Calculated properties

Calculations on Pb₂Cd₂SnSe₅ (space group P1̄, No. 2) (under 4 GPa) with LDA yield a calculated band gap of 0.22 eV.
Calculations on RbCrTeO6 (space group P312) (at 5 GPa) with r2SCAN+SOC yield a net moment of 0.11 μB per atom.
With MS2, we obtain for In₂GaP₂As (space group Immm, No. 71) (under 10 GPa) a density of states within about 0.2 eV of the Fermi level of 0.450 states/eV per atom.
Calculations on Sc3Ga2Al3P8 (space group Cmm2) (-0.8% biaxial strain in the (001) plane) with r²SCAN yield a hole mass (harmonic mean over directions) of 1.357 m_e, an energy relative to the unstrained cell of 0.974 meV/atom and a mean in-plane stress, positive in tension of -0.806 GPa.
With r2SCANh, we obtain for Hg₃ZnS₂Se₂ (space group Cmm2, No. 35) a calculated band gap of 0.61 eV.
Calculations on MgHgPb₂P₄ (space group I4̄, No. 82) with PBEsol+D3 yield an elastic constant C44 of 32.72 GPa, a Poisson's ratio (Hill average) of 0.333, a longitudinal speed of sound in a polycrystal of 3.929 km/s, a transverse speed of sound in a polycrystal of 1.965 km/s and an elastic Debye temperature of 222.1 K.
With GGA-PBEsol, we obtain for MgCd₂HgS₄ (space group I4̄2m, No. 121) (remark: doubtful) a mean electronic relative permittivity of 6.296 and a long-wavelength refractive index (mean over directions) of 2.509.
Calculations on SnGeSe2 (space group R-3m) with GGA-PBEsol yield an energy of formation of -0.33 eV per atom.
With HSE, we obtain for Fe₆InGe (space group P4/mmm, No. 123) ([110]–[001] shear strain: +3%) (remark: doubtful: it relaxed to a cell whose proportions differ from the given one's by over 8%) a net moment of 2.22 μB per atom.
Calculations on TiMo₃N₄ (space group P2/m, No. 10) (ε_biax = +4.5% in the (001) plane, all other strains zero) with PET-MAD-S 1.6 (machine-learned potential) yield an energy relative to the unstrained cell of 68.31 meV/atom and a mean in-plane stress, positive in tension of 23.09 GPa.
Calculations on VCr₂ (space group P2₁/m, No. 11) (in the VMo₂ lattice) with GGA-PBEsol yield a density of states within about 0.2 eV of the Fermi level of 0.893 states/eV per atom.
With HSE12s, we obtain for Al₂PN (space group Amm2, No. 38) a calculated smallest direct gap of 1.079 eV.
With sX-LDA, we obtain for matlockite-type YOCl a calculated smallest direct gap of 6.050 eV.
Calculations on RbNa₅As₂ (space group Immm, No. 71) with HSE yield an energy of formation of -0.43 eV per atom.
Calculations on Mn3Al2Ge (space group Cmmm) with HSE yield a calculated band gap of 0.00 eV.
With vdW-DF2, we obtain for Mo₃VS₈ (space group P6̄m2, No. 187) (+0.75% biaxial strain parallel to (0001)) a volume of 20.4 Å³ per atom.
With rVV10, we obtain for C₄Se₆ (space group P2₁/c, No. 14) a hole mass (harmonic mean over directions) of 1.209 m_e.
With HSE, we obtain for Sn₂GeSi₅ (space group Amm2, No. 38) a volume of 23.7 Å³ per atom.
Calculations on FePd₃Ni₄ (space group I4/mmm, No. 139) with r²SCAN yield a transverse speed of sound in a polycrystal of 2.886 km/s and an elastic Debye temperature of 414.3 K.
With LDA, we obtain for CsRbSn₂O₃ (space group R3̄m, No. 166) ([11̄00]–[0001] shear strain: +3.6%) (remark: doubtful: the result may have an error that comes from the set-up or the analysis) a mean electron mass of 0.22 electron masses.
With HSE, we obtain for MgZr₂Pt₄Zn (space group R3̄m, No. 166) (50% unlike-species pairs, R3̄m ordering) a calculated band gap of 0.00 eV.
With PET-OMat-S (machine-learned potential), we obtain for Hf₃ZrC₂S₂ (space group P3̄m1, No. 164) a bulk modulus of 162 GPa.
In the lab, SiO2 (quartz, P3121) shows a band gap of 9.0 eV (approximate). With HSE, we obtain for SiO2 (space group P21/c) a calculated band gap of 7.47 eV.
Calculations on AuCl₃ (space group P2₁/c, No. 14) (+1% biaxial strain parallel to (001)) with r2SCAN+D3(BJ) yield an energy relative to the unstrained cell of 0.093 meV/atom and a mean in-plane stress, positive in tension of 0.163 GPa.